We ran r2SCAN meta-GGA on LiScGe [P4/nmm, #129] and found that its mass density is 3.85 g/cm^3, its energy above the convex hull of competing phases is 48 meV per atom, its atomization energy per atom is 3.86 eV atom⁻¹ and its electronic density of states at the Fermi level N(EF) is 0.30 per eV per atom.

We ran r2SCAN meta-GGA on MgCdZn2S4 [I-42m] and found that its mass density is 3.79 g/cm^3, its energy above the convex hull of competing phases is 25 meV per atom and its atomization energy per atom is 3.28 eV atom⁻¹.

When Ti2Cu3 [I4/mmm, #139] is calculated with r2SCAN meta-GGA, the mass density is 6.97 g/cm^3, the energy above the convex hull of competing phases is 40 meV per atom, the atomization energy per atom is 4.31 eV atom⁻¹ and the electronic density of states at the Fermi level N(EF) is 0.53 per eV per atom.

Experiment gives Ti (P63/mmc) a cohesive energy of 4.86 eV per atom (0 K). Experiment gives Ti (hex, P63/mmc) a density of 4.51 g/cm³. When omega-phase Ti (ISPIN = 1) is calculated with r2SCAN meta-GGA, the mass density is 4.67 g/cm^3, the atomization energy per atom is 4.68 eV atom⁻¹ and the electronic density of states at the Fermi level N(EF) is 0.736 per eV per atom.

When NaPt6Ge4 [P-6m2, #187] is calculated with GGA-PBEsol, the mass density is 13.86 g/cm^3, the energy above the convex hull of competing phases is 9 meV per atom and the electronic density of states at the Fermi level N(EF) is 0.27 per eV per atom.

When Fe5Co3 [Pn-3m, #224] is calculated with r2SCAN meta-GGA, the mass density is 8.29 g/cm^3, the energy above the convex hull of competing phases is 65 meV per atom, the atomization energy per atom is 4.80 eV atom⁻¹ and the electronic density of states at the Fermi level N(EF) is 0.42 per eV per atom.

We ran r2SCAN meta-GGA on Sr4Nb4O11 [P4/mmm] and found that its mass density is 5.71 g/cm^3, its energy above the convex hull of competing phases is 97 meV per atom, its atomization energy per atom is 6.29 eV atom⁻¹ and its electronic density of states at the Fermi level N(EF) is 0.23 per eV per atom.

When Ti5CO2N2 [C2/m, #12] is calculated with r2SCAN meta-GGA, the mass density is 5.31 g/cm^3, the energy above the convex hull of competing phases is 25 meV per atom, the atomization energy per atom is 6.73 eV atom⁻¹ and the electronic density of states at the Fermi level N(EF) is 0.43 per eV per atom.

We ran r2SCAN meta-GGA on Pt2HfSi [Cmcm, #63] and found that its mass density is 15.63 g/cm^3, its energy above the convex hull of competing phases is 13 meV per atom, its atomization energy per atom is 6.71 eV atom⁻¹ and its electronic density of states at the Fermi level N(EF) is 0.35 per eV per atom.

When Y2MgSe4 [Fd-3m] is calculated with r2SCAN meta-GGA, the mass density is 4.37 g/cm^3, the energy above the convex hull of competing phases is 2 meV per atom and the atomization energy per atom is 4.85 eV atom⁻¹.

When Hf3SnO8 [P1, #1] is calculated with r2SCAN meta-GGA, the mass density is 9.29 g/cm^3, the energy above the convex hull of competing phases is 34 meV per atom and the atomization energy per atom is 7.04 eV atom⁻¹.

We ran r2SCAN+U on GdCuO2 [R-3m] and found that its mass density is 6.54 g/cm^3 and its energy above the convex hull of competing phases is 19 meV per atom.

When KCuMg3V3O12 [C2/c, #15] is calculated with r2SCAN+U, the mass density is 3.53 g/cm^3 and the energy above the convex hull of competing phases is -12 meV per atom.

We ran r2SCAN meta-GGA on BaCu2O2 [I41/amd, #141] and found that its mass density is 5.98 g/cm^3, its energy above the convex hull of competing phases is -4 meV per atom and its atomization energy per atom is 4.60 eV atom⁻¹.

We ran r2SCAN meta-GGA on Sr3Ni7N4 [Immm] and found that its mass density is 5.49 g/cm^3 and its electronic density of states at the Fermi level N(EF) is 0.36 per eV per atom.

When BaIn4 [I4/mmm, #139] is calculated with r2SCAN meta-GGA, the mass density is 6.54 g/cm^3, the energy above the convex hull of competing phases is -53 meV per atom, the atomization energy per atom is 2.84 eV atom⁻¹ and the electronic density of states at the Fermi level N(EF) is 0.19 per eV per atom.

We ran HSE06 hybrid DFT on GdFeO3-type YVO3 and found that its mass density is 5.57 g/cm^3 and its energy above the convex hull of competing phases is -30 meV per atom.

In experiments on CdTe (F-43m), the density is 5.8569 g/cm³ (sphalerite, 298 K, X-ray density) and the cohesive energy is 2.08 eV per atom (β, 298 K). We ran r2SCAN+rVV10 on zincblende CdTe [F-43m, #216] and found that its mass density is 5.75 g/cm^3, its energy above the convex hull of competing phases is -287 meV per atom and its atomization energy per atom is 2.43 eV atom⁻¹.

We ran r2SCAN+rVV10 on As2Cl [C2/m, #12] and found that its mass density is 3.97 g/cm^3, its energy above the convex hull of competing phases is 45 meV per atom and its atomization energy per atom is 2.84 eV atom⁻¹.

When Ti3RhC2 [P63/mmc, #194] is calculated with DFT-LDA, the mass density is 6.62 g/cm^3, the energy above the convex hull of competing phases is 40 meV per atom and the electronic density of states at the Fermi level N(EF) is 0.31 per eV per atom.

We ran r2SCAN meta-GGA on Ni2PbSi [P21/c, #14] (ISPIN = 1) and found that its mass density is 9.66 g/cm^3, its atomization energy per atom is 4.36 eV atom⁻¹ and its electronic density of states at the Fermi level N(EF) is 0.459 per eV per atom.

When In2Se2S [I41md, #109] is calculated with r2SCAN meta-GGA, the mass density is 4.09 g/cm^3, the energy above the convex hull of competing phases is 53 meV per atom and the atomization energy per atom is 3.23 eV atom⁻¹.

When SrAu2Cd5 [Immm] is calculated with r2SCAN meta-GGA, the mass density is 9.19 g/cm^3, the energy above the convex hull of competing phases is 21 meV per atom, the atomization energy per atom is 2.12 eV atom⁻¹ and the electronic density of states at the Fermi level N(EF) is 0.39 per eV per atom.

When ZrNF [R-3m] is calculated with r2SCAN meta-GGA, the mass density is 5.07 g/cm^3, the energy above the convex hull of competing phases is 122 meV per atom and the atomization energy per atom is 6.50 eV atom⁻¹.

We ran r2SCAN meta-GGA on Mn4Fe2Ga3 [I4/mmm] and found that its mass density is 7.33 g/cm^3, its energy above the convex hull of competing phases is 56 meV per atom, its atomization energy per atom is 3.54 eV atom⁻¹ and its electronic density of states at the Fermi level N(EF) is 0.39 per eV per atom.

In experiments on ScH2 (Fm-3m), the density is 2.851 g/cm³ (X-ray). When fcc ScH2 is calculated with r2SCAN meta-GGA, the mass density is 2.89 g/cm^3, the energy above the convex hull of competing phases is -33 meV per atom, the atomization energy per atom is 3.65 eV atom⁻¹ and the electronic density of states at the Fermi level N(EF) is 0.22 per eV per atom.

We ran r2SCAN meta-GGA on La3Ni13B2 [P6/mmm, #191] and found that its mass density is 8.36 g/cm^3, its energy above the convex hull of competing phases is 5 meV per atom, its atomization energy per atom is 5.03 eV atom⁻¹ and its electronic density of states at the Fermi level N(EF) is 0.47 per eV per atom.

We ran r2SCAN meta-GGA on quaternary Heusler MnCoRhSn and found that its mass density is 9.64 g/cm^3, its energy above the convex hull of competing phases is 3 meV per atom, its atomization energy per atom is 4.53 eV atom⁻¹ and its electronic density of states at the Fermi level N(EF) is 0.30 per eV per atom.

When IrGe [Pnma, #62] is calculated with GGA-PBEsol, the mass density is 14.26 g/cm^3, the energy above the convex hull of competing phases is -5 meV per atom and the electronic density of states at the Fermi level N(EF) is 0.56 per eV per atom.

We ran r2SCAN meta-GGA on EuTi2Bi2O [P4/mmm] and found that its mass density is 8.31 g/cm^3, its energy above the convex hull of competing phases is 39 meV per atom, its atomization energy per atom is 4.50 eV atom⁻¹ and its electronic density of states at the Fermi level N(EF) is 0.23 per eV per atom.

Measurements on Hf2SnC (P63/mmc) find a density of 11.8 g/cm³. We ran r2SCAN meta-GGA on Hf2SnC MAX phase [P63/mmc] and found that its mass density is 11.70 g/cm^3, its energy above the convex hull of competing phases is -25 meV per atom, its atomization energy per atom is 6.77 eV atom⁻¹ and its electronic density of states at the Fermi level N(EF) is 0.37 per eV per atom.

When LiRh [P-6m2, #187] is calculated with GGA-PBEsol, the mass density is 7.06 g/cm^3, the energy above the convex hull of competing phases is -11 meV per atom and the electronic density of states at the Fermi level N(EF) is 0.76 per eV per atom.